First-principles data

harmonic transition-state theory on r2SCAN+rVV10//rev-vdW-DF2 run on F* + NH3* → HF* + NH2* on Al-terminated θ-CuAl2(001) (remark: the same calculation in rev-vdW-DF2 missed its lab check on barriers) finished: log10 of the forward reaction rate per site in s⁻¹ at unit coverages and 200 °C = -3.3, log10 of the forward reaction rate per site in s⁻¹ at unit coverages and 300 °C = -0.7, log10 of the forward reaction rate per site in s⁻¹ at unit coverages and 400 °C = 1.2, log10 of the backward rate constant in site⁻¹ s⁻¹ at 300 °C and unit coverages = 7.9
optB88-vdW//rev-vdW-DF2 run on elementary step NiCl2* → NiCl* + Cl* at the Al/Ni-terminated (110) surface of NiAl (remark: this method puts whole depositions too far uphill) finished: surface reaction energy ΔE, each adsorbate in its own cell = 0.15 eV
HSE06 run on C vacancy near the interface of SiO2 on 4H-SiC(11-20), 6.8 Å into the 4H-SiC from interface 2, at a site bonded to 4 Si, Fermi level at the VBM of 4H-SiC, against graphite (remark: one site in one model; not checked against measurements) finished: defect formation energy in charge state +2 = 1.59 eV, defect formation energy in charge state +1 = 3.15 eV, defect formation energy in charge state 0 = 4.77 eV, defect formation energy in charge state -1 = 7.58 eV, defect formation energy in charge state -2 = 10.30 eV
ωB97X-D3(BJ) run on gaseous CrI⁻, septet, anion of: chromium monoiodide (remark: a ground state's spin is unsure) finished: Cr–I separation = 2.739 Å
RPBE//rev-vdW-DF2 run on CH3I_ad → CH3_ad + I_ad on δ-Ni2Si (100) (Ni-terminated, axes b < a < c) finished: energy barrier for the surface reaction from the adsorbed initial state = 0.55 eV, E_TS relative to the gas-phase reactant = 0.12 eV
r2SCAN run on amorphous In-Ga oxide (In:Ga = 1:1), O atom (bonded to 1 In and 2 Ga; 2.89 Å from the defect) at interstitial H (charge -1; as H on metal; nearest metals In at 1.7 Å, In at 2.0 Å, Ga at 3.2 Å, Ga at 3.5 Å and In at 3.5 Å) (remark: such values missed their lab check; a learned potential made the glass; usually not the lowest form at this charge; includes a lasting rearrangement of the glass) finished: ¹⁷O quadrupole coupling constant (C_Q) = 4.50 MHz, asymmetry parameter of the nuclear quadrupole interaction = 0.47
r2SCAN+rVV10 run on amorphous SiO2 surface bearing 4.1 OH groups per nm², reaction O-[C3H9Si]* + Mo(NMe2)4 → O-Mo(NMe2)3* + [C3H9Si]NMe2 (Mo(NMe2)4 = tetrakis(dimethylamido)molybdenum) at a full inhibitor layer of (dimethylamino)trimethylsilane (bound by SiMe3(NMe2) + H* → SiC3H9* + C2H7N; 2.8 per nm²), less one molecule per cell,, supercell area of 1.45 nm² (remark: not checked against measurements; one patch of a glass that a learned potential made; the slab has a lower form) finished: final-state energy with products adsorbed, relative to reactants at infinite separation = 0.96 eV
rev-vdW-DF2//r2SCAN+rVV10 run on amorphous Al2O3 surface bearing 7.2 OH groups per nm², reaction OH* + nPrCOOH → C4H7O2* + H2O (nPrCOOH = butanoic acid), supercell area of 1.11 nm² (remark: not checked against measurements; one patch of a glass that a learned potential made; other bonds change too; the slab has a lower form) finished: reaction energy including product desorption, relative to the separated reactants = -0.66 eV, energy of desorption of the volatile product = 0.33 eV